According to WC, HfFeCoNi (Pmm2) (remark: doubtful: it includes the strain energy of another functional's geometry) has an E_form of -0.2 eV atom⁻¹. At the DFT-PBE level, Mn2PI (Cm) shows an E_form of -0.2 eV atom⁻¹. According to DFT-r2SCAN, ordered Cd0.75Hg0.25S0.75Se0.25 (P3m1) (remark: doubtful: it includes the strain energy of another functional's geometry) has an E_form of -0.7 eV atom⁻¹. According to optB88-vdW, Ti3Ta3C4N2 (P4mm) (remark: doubtful: it includes the strain energy of another functional's geometry) has an E_form of -1.2 eV atom⁻¹.